Computed values

| crystal | space group | system | theory | remark | result |
|---|---|---|---|---|---|
| AlMe3 adsorbed on amorphous Al2O3 with 7.2 OH per nm² | - | coverage 0.90 per nm², reacted: split into AlC2H6 (on O) and CH3 (on Al), 1 Al-C bond opened | r2SCAN+rVV10 | not checked against measurements; one small patch, and a learned potential made the glass; counts from the monomer, though the vapour can be largely dimers; the surface is metastable, as it has a lower form; other products may be lower | energy change on reactive adsorption of the gas-phase molecule (negative if exothermic) -1.95 eV |
| WO₃ | P2₁/c, No. 14 | B on the O site, at the 4e position coordinated by 2 W atoms, mean bond length 1.91 Å, using elemental reservoirs | r2SCAN with HSE06 band edges | a lower state may be missing; an unsure finite-size correction; not checked against measurements | formation energy for E_F in the middle of the band gap -4.33 eV; energetically most favorable charge state, Fermi level halfway between VBM and CBM 5 e |
| homogeneous gas-phase protolytic reaction between WOCl₄ and N₂H₄ producing WO(NH₂NH)Cl₃ and HCl | - | - | CCSD(T)//ωB97X-D3(BJ) | the same calculation in ωB97M-V missed its lab check on activation energies; its basis overbinds saddles with such heavy atoms, so the barrier is probably too low | activation enthalpy ΔH‡ at 298 K for the singlet pathway from isolated reactants -24.7 kJ mol⁻¹ |
| H-decorated O vacancy near the interface of amorphous Al₂O₃ on amorphous InGaZnO₄ | - | 1.2 Å into the a-Al₂O₃ from interface 1 | HISS | one site in one model; one charge is only metastable; the passivant doesn't stay bonded at the defect; includes a wider rearrangement of the stack; the same calculation in HSE06 missed its lab check | (+3/+2) charge transition level above the a-InGaZnO₄ VBM 4.97 eV |
| otherwise H-saturated 4H-SiC(112̄0) | - | reaction H(g) + CH3* → CH4(g) (abstraction by a radical) at a surface Si atom, H on an adjacent C, 1.07 nm² surface cell | RPBE//r2SCAN+rVV10 | not checked against measurements | energy of reaction between isolated reactants and isolated products -1.51 eV |
| the reaction Rh(C2H4)2Cp(g) + Al(N(CH3)2)3(g) → RhAl(s) + CpH(g) + 2 CH3NCH2(g) + 2 C2H4(g) + HCN(g) + H2(g) + CH4(g) | - | - | CCSD(T) with measured sublimation enthalpies and rev-vdW-DF2's formation energy of the solid | - | heat of reaction at 298 K (ΔH) 1.90 eV |
| α-cristobalite SiO2(101) with 4.9 single silanols per nm² | - | etch step (*O)2SiF2 + HF(g) → (*O)SiF3 + *OH (HF breaking the Si-O back bond; once the site has reacted with 1 HF), 1.63 nm² cell | ωB97M-V//r2SCAN+rVV10 | not checked against measurements | pre-reaction adsorption energy, negative for a bound state -0.58 eV; ΔE_rxn (separated reactants → product) -0.24 eV; lowest reaction energy found among the sites, separated reactants to product -0.43 eV |
| Au | Fm-3m | in shear on (001) along [100], other stresses relaxed | DFT (r2SCAN) | - | shortest interatomic distance d(Au–Au) at the highest stress for pairs that were neighbours before straining 2.87 Å; longest Au–Au bond length at peak stress (bonds as defined in the unstrained crystal) 3.04 Å |